First-principles data

LDA run on Bi1 Ca2 Mn1 O6 (010) surface in C2/m, d_slab = 8.3 Å (remark: not the ground state) finished: magnetization M = 0.27 μ_B/atom
LDA run on Co1 Hf1 Ir1 Sc1 (110) surface in F4̄3m, d_slab = 9.0 Å finished: magnetization M = 0.02 μ_B/atom
HSE06+D3(BJ) run on Hf3 S4 Se4 V1 in Pm, isolated sheet, 2 ML finished: magnetization M = 0.08 μ_B/atom
HSE06 run on Co1 Ni1 (101̄1) surface in P3̄m1, d_slab = 4.1 Å (remark: doubtful: the cells may be in different spin or electronic states, so their differences needn't come from the stated change) finished: magnetization M = 1.42 μ_B/atom
rVV10 run on Mo1 Te8 Ti2 Zr1 in P2/m, isolated sheet, 1L nanosheet (remark: not the ground state) finished: magnetization M = 0.11 μ_B/atom
LDA run on Fe2 Ge1, (110)-oriented slab, ≈11 Å thick, Fe → Ru substitution at the outermost Fe sites finished: magnetization M = 0.81 μ_B/atom
PBEsol run on As1 Mn1 Se1 in P2₁/c finished: magnetization M = 0.33 μ_B/atom
SCAN+rVV10 run on ScMnNi3Cu3 in R3 finished: magnetization M = 0.55 μ_B/atom